Relaxed structures from a DFT study of the aqueous cleavage of the Si-O bond of Si(C2H5)(CH3)2-OSiH3 (a cluster model of a silylated oxide or low-k film) by water (helped by H3PO4); 3 further explicit waters

They can include metastable forms and fragments. Learned potentials proposed many of the starting structures.

The reactants' complex (4 C, 25 H, 9 O, 1 P and 2 Si atoms, singlet), relaxed in B3LYP-D4 in a continuum of water:
41
pbc="F F F"
C -2.321 0.871 -1.955
C -1.354 -0.301 -1.73
Si -1.476 -1.135 -0.067
C -3.207 -1.708 0.317
C -0.25 -2.524 0.102
O -1.075 0.053 1.083
Si -1.387 0.242 2.702
O 1.571 1.389 -3.554
O 2.695 2.523 1.015
P 1.915 1.745 -0.095
O 0.376 2.04 0.099
O 2.335 2.519 -1.381
O 2.189 0.275 -0.119
O 2.124 -1.058 -2.508
O 2.246 -1.016 2.292
O 2.455 1.471 3.352
H -2.175 1.663 -1.204
H -2.178 1.329 -2.947
H -3.373 0.547 -1.889
H -0.312 0.034 -1.861
H -1.512 -1.083 -2.495
H -3.524 -2.463 -0.422
H -3.925 -0.873 0.281
H -3.266 -2.172 1.316
H -0.252 -2.928 1.128
H -0.506 -3.346 -0.587
H 0.769 -2.183 -0.133
H -0.608 1.412 3.164
H -2.834 0.481 2.917
H -0.974 -0.973 3.444
H 1.711 0.439 -3.296
H 0.612 1.482 -3.672
H 2.596 2.139 1.963
H -0.166 1.279 0.459
H 2.006 2.105 -2.265
H 2.13 -0.662 -1.603
H 1.365 -1.66 -2.51
H 1.471 -1.586 2.402
H 2.175 -0.649 1.379
H 1.628 1.761 3.768
H 2.308 0.52 3.108

The products' complex (4 C, 25 H, 9 O, 1 P and 2 Si atoms, singlet), relaxed in B3LYP-D4 in a continuum of water:
41
pbc="F F F"
C 1.87 0.439 2.547
C 0.698 -0.45 2.991
Si 0.433 -1.99 1.962
C 1.958 -3.056 1.907
C -1.073 -2.917 2.553
O -1.958 -0.042 -0.483
Si -3.537 -0.533 -0.645
O -1.28 2.467 -4.187
O 1.775 -0.35 -1.248
P 1.113 0.9 -1.917
O 2.133 1.258 -3.037
O -0.285 0.635 -2.396
O 1.158 2.108 -0.911
O 0.168 -1.544 0.352
O -0.829 2.164 0.755
O 1.327 3.067 -4.653
H 1.735 0.793 1.514
H 1.974 1.329 3.189
H 2.828 -0.106 2.583
H 0.837 -0.774 4.04
H -0.245 0.126 2.983
H 1.786 -3.961 1.303
H 2.244 -3.371 2.924
H 2.809 -2.508 1.47
H -0.956 -3.222 3.606
H -1.973 -2.283 2.482
H -1.244 -3.824 1.95
H -4.362 0.549 -1.237
H -4.01 -0.846 0.722
H -3.623 -1.739 -1.505
H -1.788 3.141 -3.709
H -1.026 1.803 -3.502
H 1.173 -0.851 -0.587
H 0.393 2.144 -0.236
H 1.846 2.012 -3.679
H -1.414 0.21 -1.288
H -0.673 -1.069 0.148
H -0.537 1.977 1.661
H -1.337 1.368 0.477
H 1.55 3.962 -4.354
H 0.342 2.984 -4.542
